Simulation summary

Task: estimate the DFT (r2SCAN) result for ZrTi2Ga4 intermetallic (space group #139).
Answer: states at the Fermi level per eV per atom of its element (Zr 4d) 0.90, states at the Fermi level per eV per atom of its element (Ti 3d) 1.30, states at the Fermi level per eV per atom of its element (Ga 4s) 0.011 and states at the Fermi level per eV per atom of its element (Ga 4p) 0.16

Q: What does DFT (r2SCAN) give for Zr3IrGa3 (space group Cmcm)?
A: The states at the Fermi level per eV per atom of its element (Zr 4d) is 0.87, the states at the Fermi level per eV per atom of its element (Ir 5d) is 0.50, the states at the Fermi level per eV per atom of its element (Ga 4s) is 0.015 and the states at the Fermi level per eV per atom of its element (Ga 4p) is 0.18.

Q: What does DFT (r2SCAN) give for Ba2Ir2Zn3Ga (space group Cm)?
A: The states at the Fermi level per eV per atom of its element (Ba 5d) is 0.63, the states at the Fermi level per eV per atom of its element (Ir 5d) is 0.61, the states at the Fermi level per eV per atom of its element (Zn 3d) is 0.016, the states at the Fermi level per eV per atom of its element (Ga 4s) is 0.066 and the states at the Fermi level per eV per atom of its element (Ga 4p) is 0.64.

Q: What does DFT (r2SCAN) give for Cu2Al intermetallic (space group #63)?
A: The states at the Fermi level per eV per atom of its element (Cu 3d) is 0.071 and the states at the Fermi level per eV per atom of its element (Al 3p) is 0.30.

Task: estimate the DFT (r2SCAN) result for PdGa2 (space group Cmce).
Answer: states at the Fermi level per eV per atom of its element (Pd 4d) 0.16, states at the Fermi level per eV per atom of its element (Ga 4s) 0.067 and states at the Fermi level per eV per atom of its element (Ga 4p) 0.29

Q: What does DFT (r2SCAN) give for Ca4AuSn3 intermetallic (space group #25)?
A: The states at the Fermi level per eV per atom of its element (Ca 3d) is 0.46, the states at the Fermi level per eV per atom of its element (Au 5d) is 0.098, the states at the Fermi level per eV per atom of its element (Sn 5s) is 0.032 and the states at the Fermi level per eV per atom of its element (Sn 5p) is 0.54.

Q: What does DFT (r2SCAN) give for FeRuRh4 (space group Pmmm)?
A: The states at the Fermi level per eV per atom of its element (Fe 3d) is 0.61, the states at the Fermi level per eV per atom of its element (Ru 4d) is 1.03 and the states at the Fermi level per eV per atom of its element (Rh 4d) is 1.04.

Q: What does r2SCAN+rVV10 give for the francium niobium telluride FrNbTe3 (space group #186)?
A: The states at the Fermi level per eV per atom of its element (Nb 4d) is 0.15, the states at the Fermi level per eV per atom of its element (Te 5s) is 0.002 and the states at the Fermi level per eV per atom of its element (Te 5p) is 0.34.

Q: What does DFT (r2SCAN) give for ScCu5Ga7 intermetallic (space group #44)?
A: The states at the Fermi level per eV per atom of its element (Sc 3d) is 0.63, the states at the Fermi level per eV per atom of its element (Cu 3d) is 0.077, the states at the Fermi level per eV per atom of its element (Ga 4s) is 0.070 and the states at the Fermi level per eV per atom of its element (Ga 4p) is 0.20.

Task: estimate the DFT (r2SCAN) result for Sc5Mg2Ir2Au intermetallic (space group #127).
Answer: states at the Fermi level per eV per atom of its element (Sc 3d) 1.10, states at the Fermi level per eV per atom of its element (Ir 5d) 0.29 and states at the Fermi level per eV per atom of its element (Au 5d) 0.10

Task: estimate the DFT (r2SCAN) result for LaMgCu17 intermetallic (space group #160).
Answer: states at the Fermi level per eV per atom of its element (La 5d) 0.65, states at the Fermi level per eV per atom of its element (La 4f) 0.085 and states at the Fermi level per eV per atom of its element (Cu 3d) 0.086

Task: estimate the DFT (r2SCAN) result for YSc2Al intermetallic (space group #123).
Answer: states at the Fermi level per eV per atom of its element (Y 4d) 0.76, states at the Fermi level per eV per atom of its element (Sc 3d) 0.87 and states at the Fermi level per eV per atom of its element (Al 3p) 0.16

Task: estimate the DFT (r2SCAN) result for La13Mg2 intermetallic (space group #2).
Answer: states at the Fermi level per eV per atom of its element (La 5d) 1.12 and states at the Fermi level per eV per atom of its element (La 4f) 0.12

Q: What does DFT (r2SCAN) give for the scandium hafnium zirconium nitride ScHf2Zr3N6 (space group #12)?
A: The states at the Fermi level per eV per atom of its element (Sc 3d) is 0.26, the states at the Fermi level per eV per atom of its element (Hf 5d) is 0.30, the states at the Fermi level per eV per atom of its element (Zr 4d) is 0.58 and the states at the Fermi level per eV per atom of its element (N 2p) is 0.091.

Task: estimate the DFT (r2SCAN) result for VIrPd2 intermetallic (space group #40).
Answer: states at the Fermi level per eV per atom of its element (V 3d) 1.25, states at the Fermi level per eV per atom of its element (Ir 5d) 0.89 and states at the Fermi level per eV per atom of its element (Pd 4d) 0.58

Task: estimate the DFT (r2SCAN) result for YMg2In intermetallic (space group #216).
Answer: states at the Fermi level per eV per atom of its element (Y 4d) 0.56, states at the Fermi level per eV per atom of its element (In 5s) 0.022 and states at the Fermi level per eV per atom of its element (In 5p) 0.11

Task: estimate the DFT (r2SCAN) result for the strontium calcium palladium germanide SrCaPd4Ge2 (space group #187).
Answer: states at the Fermi level per eV per atom of its element (Sr 4d) 0.34, states at the Fermi level per eV per atom of its element (Ca 3d) 0.25, states at the Fermi level per eV per atom of its element (Pd 4d) 0.27, states at the Fermi level per eV per atom of its element (Ge 4s) 0.040 and states at the Fermi level per eV per atom of its element (Ge 4p) 0.70

Q: What does DFT (r2SCAN) give for La4PtSn intermetallic (space group #11)?
A: The states at the Fermi level per eV per atom of its element (La 5d) is 0.96, the states at the Fermi level per eV per atom of its element (La 4f) is 0.099, the states at the Fermi level per eV per atom of its element (Pt 5d) is 0.12, the states at the Fermi level per eV per atom of its element (Sn 5s) is 0.034 and the states at the Fermi level per eV per atom of its element (Sn 5p) is 0.30.

Task: estimate the r2SCAN+rVV10 result for the lanthanum yttrium arsenide La2YAs3 (space group #139).
Answer: states at the Fermi level per eV per atom of its element (La 5d) 0.038, states at the Fermi level per eV per atom of its element (La 4f) 0.012, states at the Fermi level per eV per atom of its element (Y 4d) 0.029, states at the Fermi level per eV per atom of its element (As 4s) 0.00 and states at the Fermi level per eV per atom of its element (As 4p) 0.044

Task: estimate the DFT (r2SCAN) result for Ti6Fe7Al16 intermetallic (space group #225).
Answer: states at the Fermi level per eV per atom of its element (Ti 3d) 0.90, states at the Fermi level per eV per atom of its element (Fe 3d) 0.65 and states at the Fermi level per eV per atom of its element (Al 3p) 0.16

Task: estimate the DFT (r2SCAN) result for Sc3TiPt4 intermetallic (space group #139).
Answer: states at the Fermi level per eV per atom of its element (Sc 3d) 0.60, states at the Fermi level per eV per atom of its element (Ti 3d) 1.81 and states at the Fermi level per eV per atom of its element (Pt 5d) 0.29

Q: What does DFT (r2SCAN) give for PrAg2In intermetallic (space group #225)?
A: The states at the Fermi level per eV per atom of its element (Pr 5d) is 0.67, the states at the Fermi level per eV per atom of its element (Ag 4d) is 0.041, the states at the Fermi level per eV per atom of its element (In 5s) is 0.014 and the states at the Fermi level per eV per atom of its element (In 5p) is 0.39.

Q: What does DFT (r2SCAN) give for SrNi3Ga2 intermetallic (space group #191)?
A: The states at the Fermi level per eV per atom of its element (Sr 4d) is 0.12, the states at the Fermi level per eV per atom of its element (Ni 3d) is 0.25, the states at the Fermi level per eV per atom of its element (Ga 4s) is 0.032 and the states at the Fermi level per eV per atom of its element (Ga 4p) is 0.22.

Q: What does DFT (r2SCAN) give for BiY6As2P3 (space group #12)?
A: The states at the Fermi level per eV per atom of its element (Y 4d) is 0.12, the states at the Fermi level per eV per atom of its element (Bi 6s) is 0.00, the states at the Fermi level per eV per atom of its element (Bi 6p) is 0.18, the states at the Fermi level per eV per atom of its element (As 4s) is 0.00, the states at the Fermi level per eV per atom of its element (As 4p) is 0.073 and the states at the Fermi level per eV per atom of its element (P 3p) is 0.061.